Calculated properties

## monoclinic indium monoselenide in C2/m, no. 12
PBE+D3(BJ) results
calculated lowest direct bandgap: 1.009 eV
measured: InSe (layered): smallest direct gap = 1.42 eV (optical)